Q: What does PBEsol give for MoWN4 in Pmm2?
A: The ω_max(Γ) of the simulation cell is 1096 cm^-1 and the energy relative to the composition-weighted average of MoN2 and WN2 in their P-6m2 forms is -1.468 meV per atom.

Task: estimate the HSE06 result for Cs2Li2Cd2TeSe3 in C2, No. 5.
Answer: ω_max(Γ) of the simulation cell 324.4 cm^-1 and energy relative to the composition-weighted average of CsLiCdTe2 and CsLiCdSe2 in their I-4m2 forms 6.988 meV per atom

Task: estimate the LDA result for Ag2ZnSnS4 in I-4.
Answer: ω_max(Γ) of the simulation cell 336.4 cm^-1

Q: What does SG4 give for GaBiTeSe in Cm?
A: The ω_max(Γ) of the simulation cell is 134.5 cm^-1.

Task: estimate the PBEsol result for the cadmium mercury thallium chloride CdHgTl2Cl2 in P-4m2, No. 115.
Answer: ω_max(Γ) of the simulation cell 111.8 cm^-1 and energy relative to the composition-weighted average of HgTlCl and CdTlCl in their P4/nmm forms -8.051 meV per atom

Task: estimate the HSE06+D3(BJ) result for the radium aluminum bromide RaAl2Br6 in R3, No. 146.
Answer: ω_max(Γ) of the simulation cell 462.3 cm^-1

Task: estimate the r2SCAN+D3(BJ) result for LuSc3C2Cl4 in Pm.
Answer: ω_max(Γ) of the simulation cell 601.7 cm^-1 and energy relative to the composition-weighted average of Lu2CCl2 and Sc2CCl2 in their R-3m forms 6.142 meV per atom

Q: What does r2SCAN+rVV10 give for SrGe2BrCl5 in Cm?
A: The ω_max(Γ) of the simulation cell is 256.2 cm^-1.

Q: What does rev-vdW-DF2 give for Ag2ZnSiS2TeSe in Cm, No. 8?
A: The ω_max(Γ) of the simulation cell is 436.4 cm^-1.

Q: What does PET-MAD-S 1.6 (machine-learned potential) give for the cesium tin lead antimonide Cs2SnPbSb2 in Pm, No. 6?
A: The ω_max(Γ) of the simulation cell is 148.3 cm^-1 and the energy relative to the composition-weighted average of CsSnSb and CsPbSb in their P3m1 forms is 0.969 meV per atom.

Task: estimate the r2SCAN result for MgZn2STe2 in Imm2, No. 44.
Answer: ω_max(Γ) of the simulation cell 327.8 cm^-1

Task: estimate the HSE06 result for the bismuth aluminum oxide BiAlO3 in Cm, No. 8.
Answer: ω_max(Γ) of the simulation cell 766.5 cm^-1